Computed values

Task: estimate the r2SCAN meta-GGA result for W2Co4NiPt (No. 65).
Answer: theoretical density 14.74 g/cm³, mean nearest-neighbor separation 2.497 Å, average distance d_avg from Pt to the 12 nearest atoms 2.615 Å and average distance d_avg from Ni to the 12 nearest atoms 2.538 Å

Task: estimate the r2SCAN meta-GGA result for ScNiP (Pnma).
Answer: mean atomic volume 14 Å3/atom

Task: estimate the r2SCAN meta-GGA result for Sc2AgGa(110) surface (No. 123) (film thickness 7.0 Å).
Answer: γ_surf 1.3 J m-2

Task: estimate the r2SCAN meta-GGA result for Mg4Rh3Cu(100) surface (No. 139) (film thickness 8.7 Å).
Answer: average DOS within approximately ±0.2 eV of the Fermi level 0.376 states/eV per atom

Task: estimate the HSE06 hybrid DFT result for FeIr2Rh(100) surface (No. 139) (film thickness 7.6 Å).
Answer: average DOS within approximately ±0.2 eV of the Fermi level 0.556 states/eV per atom, electron spin polarization in an energy window around E_F -12.28 % and maximum site-projected spin moment 3.629 μ_B

Task: estimate the TM result for Ag2CdSiS3Te(010) surface (No. 8) (film thickness 3.9 Å).
Answer: ionization energy 5.5 eV

Q: What does DFT (PBEsol) give for Na2BaSiSe4(100) surface (No. 121) (film thickness 7.4 Å)?
A: The γ_surf is 0.3 J m-2.

Q: What does PET-OMat-S (machine-learned potential) give for ordered Ba0.5Sr0.5LaNSe (No. 7)?
A: The speed of sound (shear waves, polycrystal) is 2.033 km/s and the Debye temperature derived from elastic moduli is 219.0 K.

Q: What does DFT (PBEsol) give for NbIr3 (Pm-3m)?
A: The average DOS within approximately ±0.4 eV of the Fermi level is 0.430 states/eV per atom.

Task: estimate the DFT-LDA result for a nanosheet of SnTiNb2S8 (No. 8) (1-layer-thick film).
Answer: average DOS within approximately ±0.2 eV of the Fermi level 0.441 states/eV per atom

Q: What does MS-PBEl give for a neutral S-on-Se antisite (site 5 of 5) in Nb2W2S3Se5 (Pm) (24-atom cell, from the pure elements) (remark: doubtful: it includes the strain energy of another functional's geometry)?
A: The formation energy is -0.3 eV.

Task: estimate the DFT-LDA result for MoSeTe (No. 44).
Answer: calculated minimum direct band gap 1.029 eV

Task: estimate the r2SCAN meta-GGA result for a nitrogen substitutional on sulfur (N_S) in Hf2CS (No. 160) (with 25% nitrogen).
Answer: average DOS within approximately ±0.4 eV of the Fermi level 0.206 states/eV per atom

Q: What does BLYP give for NaAg3ZrSe2S2 (No. 35)?
A: The bulk elastic modulus is 24 GPa.

Task: estimate the PBEsol+DMFT result for Co2Ni3Al2(110) surface (No. 12) (film thickness 9.8 Å).
Answer: maximum long-time d-shell magnetic moment in the paramagnetic phase 0.903 μ_B, maximum short-time (τ = 0) d-shell moment 1.592 μ_B and quasiparticle mass enhancement factor m*/m_b 2.158

Q: What does r²SCAN+SOC give for MgZrPdZn (No. 216)?
A: The ΔH_f is -0.5 eV per atom.

Q: What does rev-vdW-DF2 give for a nanosheet of Nb2Se (No. 129) (1-layer-thick film)?
A: The ΔH_f is -0.5 eV per atom.

Task: estimate the r2SCAN meta-GGA result for the (100) surface of ZrAg2 (I4/mmm) (5.3 Å film) (remark: doubtful).
Answer: average DOS within approximately ±0.2 eV of the Fermi level 0.731 states/eV per atom

Q: What does HSE06 hybrid DFT give for Pb4Cd3SnSe8 (Pm)?
A: The calculated maximum bandgap in the neighbourhood of the Fermi energy is 0.766 eV and the calculated electronic gap between occupied and empty levels is 0.766 eV.

Task: estimate the r2SCAN meta-GGA result for Sr2HfBiO6 (P21/c).
Answer: a-axis lattice constant 5.860 Å, b-axis lattice constant 5.972 Å, unit-cell parameter c 10.18 Å, theoretical density 7.498 g/cm³, mean nearest-neighbor separation 2.182 Å and conventional unit-cell parameter β 125.1 degrees

Task: estimate the AM05 result for a platinum substitutional on silicon (Pt_Si) in tetragonal FeSi2 (with 25% platinum).
Answer: average DOS within approximately ±0.4 eV of the Fermi level 0.799 states/eV per atom

Task: estimate the AM05 result for Hf2PdSi2(100) surface (No. 12) (film thickness 17.9 Å) (remark: doubtful: it includes the strain energy of another functional's geometry).
Answer: γ_surf 2.3 J m-2

Task: estimate the HSE06 hybrid DFT result for a neutral molybdenum vacancy defect (Vac_Mo) (site 1 of 3) in NbW6Mo5 (No. 71) (supercell size: 24 atoms).
Answer: average DOS within approximately ±0.4 eV of the Fermi level 0.408 states/eV per atom

Q: What does HSE06 hybrid DFT give for MgCo2B2(100) surface (No. 139) (film thickness 6.9 Å) (remark: doubtful: it includes the strain energy of another functional's geometry)?
A: The γ_surf is 2.6 J m-2.

Q: What does r2SCAN meta-GGA give for Fe3CoB4 (No. 8) (remark: doubtful: it relaxed to a cell whose proportions differ from the given one's by over 8%)?
A: The magnetic moment per atom is 0.8 Bohr magnetons per atom.

Task: estimate the rev-vdW-DF2 result for BaAu2F12 (No. 115).
Answer: mean atomic volume 17 Å3/atom

Q: What does HSE06 hybrid DFT give for Zr4FeAg(101) surface (No. 124) (film thickness 8.4 Å)?
A: The calculated E_gap is 0.0 eV.

Q: What does HSE06 hybrid DFT give for a neutral phosphorus vacancy defect (Vac_P) in K2CuP (No. 63) (32-atom host supercell, chemical potentials taken from the elemental phases) (remark: doubtful: it includes the strain energy of another functional's geometry)?
A: The formation energy is 3.9 eV.

Q: What does r2SCAN meta-GGA give for a germanium substitutional on tin (Ge_Sn) in CaMgSn (No. 129) (site fraction 1/8)?
A: The substitution energy E_sub is 0.1 eV.

Task: estimate the BEEF-vdW result for ordered CaHf0.5Zr1.5Ir2 (No. 21).
Answer: mean atomic volume 23 Å3/atom

Q: What does PET-OMat-S (machine-learned potential) give for the neutral nickel self-interstitial (Ni_i) in Ni2In2Bi (No. 156) (30-atom host supercell, chemical potentials taken from the elemental phases)?
A: The formation energy is 0.7 eV.

Q: What does r2SCAN meta-GGA give for a neutral molybdenum vacancy defect (Vac_Mo) (next to 2 Mo and 6 Ta) in Ta2Mo5 (No. 166) (supercell size: 28 atoms)?
A: The mean outward displacement of first-shell atoms from the defect site is -0.053 Å and the largest displacement of a host atom is 0.060 Å.